CaLa2O4 (space group Fd-3m, No. 227) | GGA-PBEsol | m_e* 0.89 m0